DFT results

Task: estimate the GGA-PBEsol result for intermetallic Fe₂Al(0001) (space group P3̄m1) (d_slab = 10.2 Å).
Answer: net magnetic moment 1.42 μB per atom

Task: estimate the GGA-PBEsol result for a germanium-for-gallium substitution (Ge_Ga) (site 1 of 2) in intermetallic Fe₂GaAl (space group Pm3̄m) (1-in-8 replacement).
Answer: density of states within about 0.4 eV of the Fermi level 1.106 states/eV per atom, spin polarisation near the Fermi level -52.72 %, net spin moment of the cell 9.345 μB and largest spin moment on one atom 0.712 μB

Q: What does GGA-PBEsol give for I substituting for S (6-fold site) in Nb6SnS8 (space group P-3) (1 in 16)?
A: The lattice constant a is 9.592 Å, the lattice constant c is 3.397 Å, the mean distance from the doped site to its 6 nearest neighbours is 2.759 Å and the change in volume per atom is 3.881 %.

Q: What does r²SCAN+D3(BJ) give for a palladium-for-copper substitution (Pd_Cu) (site 1 of 2) in intermetallic AgCu₆In (space group P6̄m2) (1-in-18 replacement)?
A: The density of states within about 0.4 eV of the Fermi level is 0.263 states/eV per atom.

Q: What does HSE give for SrZnO2 (space group P3121)?
A: The formation energy is -2.14 eV per atom.

Task: estimate the HSE result for LaY3O6 (space group Cm).
Answer: elastic Debye temperature 360.8 K

Q: What does LDA give for SbAsN2O2 (space group P1) (remark: doubtful: it relaxed to a cell whose proportions differ from the given one's by over 8%)?
A: The volume is 16.1 Å³ per atom.

Q: What does rev-vdW-DF2 give for intermetallic WAl (space group P4/nmm) (remark: doubtful: it includes the strain energy of another functional's geometry)?
A: The formation energy is -0.10 eV per atom.